Calculated properties

A15 GaMo3 (Pm-3n, no. 223) | SCAN | electronic DOS in a window of about ±0.2 eV centered on the Fermi energy 0.461 states/eV per atom
hexagonal AgLa3GeS7 (P63, no. 173), ε_biax = -2% in the (0001) plane | DFT (PBE) | electron band mass 0.91 m_0